Computed values

LAK gives rhodium(III) sulfide(0001) in R$\bar{3}$c, No. 167 (film 10.6 angstroms in thickness) an ionization potential of 5.43 eV. DFT-PBEsol predicts that In$_{2}$GaAl$_{2}$As$_{5}$(010) in Cm, No. 8 (film 6.2 angstroms in thickness) has an ionization potential of 5.14 eV. revPBE predicts that the (111) surface of Cs2SnCl6 in Fm-3m (5.8 Å film) has an ionization potential of 6.69 eV. DFT-PBE gives the (0001) surface of ilmenite CdSnO3 in R-3 (14.8 Å film) an ionization potential of 6.17 eV. DFT (LDA) gives the (11-20) surface of InAl2Sb3 in P3m1 (9.0 Å film) an ionization potential of 4.85 eV. DFT-PBE predicts that the (110) surface of zircon-type ScAsO4 in I41/amd (4.8 Å film) has an ionization potential of 7.88 eV. DFT-PBEsol predicts that a nanosheet of Sn$_{2}$Ge$_{6}$S$_{3}$Se$_{5}$ has an ionization potential of 4.82 eV. HSE06@PBE gives a nanosheet of ordered Sn$_{0.5}$Ge$_{0.5}$S in Pmc2$_{1}$, No. 26 (5 monolayers) (remark: doubtful) an ionization potential of 3.79 eV. DFT (LDA) predicts that a nanosheet of antimony telluride in Pnma, No. 62 (2 monolayers) has an ionization potential of 4.87 eV. r2SCAN+rVV10 gives the (11-20) surface of In3Al2As5 in R3m (4.2 Å film) an ionization potential of 5.58 eV. DFT (LDA) gives Ga$_{5}$NP$_{3}$As(100) in Imm2, No. 44 (film 7.5 angstroms in thickness) an ionization potential of 5.15 eV. DFT-PBE predicts that ordered In$_{0.8}$Al$_{0.2}$As(010) in Cm, No. 8 (film 6.5 angstroms in thickness) has an ionization potential of 5.01 eV.